First-principles data

compound & system & theory & remark & result \\
\hline
indium zinc oxide (amorphous, 2 In per 1 Zn) & Zn atom (bonded to 4 O; 3.58 Å from the defect) at an O vacancy holding one H (charge +1; as H on metal; the missing O was bonded to 1 In and 2 Zn; nearest metals Zn at 1.9 Å, In at 1.9 Å, Zn at 2.4 Å, In at 3.4 Å and In at 3.5 Å) & r²SCAN & not checked against measurements; a learned potential made the glass; without the cell's charged background, about 0.2 eV higher per unit of positive charge; with the core hole its sign may differ & initial-state Zn 1s binding-energy shift (relative to its element's mean in the defect-free film) -0.22 eV; initial-state Zn 1s binding-energy shift (relative to the same atom without the defect) 0.04 eV \\
pristine TiN(100) & N atom (in C12H29N3Ta; bonded to 2 C and Ta) of the adsorbed product of the step Ta(NtBu)(NEt2)3 → Ta(NtBu)(NEt2)2* + NEt2*, coverage 0.86 × 10¹⁴ cm⁻² & r2SCAN ΔSCF on r2SCAN+rVV10 geometries & its lab check passed, but had no case like this; the product may have lower forms & initial-state part of the N 1s shift (relative to the substrate's own line) 0.90 eV \\